compound	symmetry	system	functional	remark	result
ordered Hf0.5Zr0.5O2	Pc	Ag_Hf, polar orthorhombic, Hf–Zr ordered on alternate (001) planes, defect charge +1, spin 1, roughly C1-symmetric	DFT-HSE06	a lower, rearranged state exists	total spin population on the Ag atoms 0.07 electrons; total spin population on the Hf atoms -0.02 electrons; total spin population on the O atoms 1.99 electrons; total spin population on the Zr atoms -0.04 electrons
ZnO	-	(H_i–Ag_Zn) defect complex, +1 charge state, S = 1/2, symmetry close to Cs	PBEsol on HSE06 geometries	sensitive to the k-mesh	total spin population on the Ag atoms 0.28 electrons; total spin population on the H atoms 0.00 electrons; total spin population on the O atoms 0.62 electrons; total spin population on the Zn atoms 0.10 electrons
baddeleyite (ZrO2)	-	Ag_Zr, q = 0, S = 1/2, approximately C1 symmetry	PBEsol on HSE06 geometries	a lower, rearranged state exists	total spin population on the Ag atoms 0.01 electrons; total spin population on the O atoms 1.02 electrons; total spin population on the Zr atoms -0.03 electrons
wurtzite AlN	P63mc	Ag on Al's site, charge +1, spin 3/2, about C3v symmetry	PBEsol on HSE06 geometries	-	total spin population on the Ag atoms 0.60 electrons; total spin population on the Al atoms 0.10 electrons; total spin population on the N atoms 2.29 electrons
sapphire (Al2O3)	-	Ag_Al, spin-1 center in the 0 charge state, symmetry close to C3	DD-PBE0 on HSE06 geometries	-	total spin population on the Ag atoms 0.88 electrons; total spin population on the Al atoms -0.01 electrons; total spin population on the O atoms 1.14 electrons